Simulation summary

According to r²SCAN on HSE06 geometries, the complex formed by a Sn dopant on a Hf site and Li in an interstitial position in monoclinic hafnium dioxide (charge 0, spin 1/2, about C1 symmetry, nucleus: O with 1 Li at 2.07 Å, 3 Hf at 2.17 to 2.20 Å and 1 Sn at 2.45 Å, 2.45 Å from the atom with the most spin) (remark: this charge is never the stable one) has a ¹⁷O NQCC of 0.64 MHz and an atomic spin population (Voronoi partitioning) of 0.087 electrons.
According to r²SCAN on HSE06 geometries, the complex formed by a Ga dopant on an Al site and a N dopant on an O site in θ-aluminium oxide (C2/m) (charge 0, spin 1/2, on the Al site with 4 O at a mean 1.77 Å and the O site with 3 Al at a mean 1.79 Å, about C1 symmetry, nucleus: O with 3 Al at 1.75 to 1.88 Å, 2.85 Å from the atom with the most spin) has a ¹⁷O NQCC of 2.83 MHz and an atomic spin population (Voronoi partitioning) of 0.013 electrons.
According to r²SCAN on HSE06 geometries, an In dopant on a Zr site in m-zirconium oxide (charge +1, spin 1, about C1 symmetry, nucleus: O with 3 Zr at 2.10 to 2.17 Å and 1 O at 2.32 Å, 5.07 Å from the atom with the most spin) (remark: a lower, rearranged state exists) has a ¹⁷O NQCC of -4.73 MHz and an atomic spin population (Voronoi partitioning) of 0.305 electrons.
At the r²SCAN on HSE06 geometries level, a Ru dopant on a Ge site in rutile germanium oxide (P4$_{2}$/mnm) (charge +1, spin 3/2, about D2h symmetry, nucleus: O with 2 Ge at 1.90 to 1.95 Å and 1 Ru at 1.91 Å, 1.91 Å from the atom with the most spin, mean of 4 alike) shows a ¹⁷O NQCC of 6.16 MHz and an atomic spin population (Voronoi partitioning) of 0.153 electrons.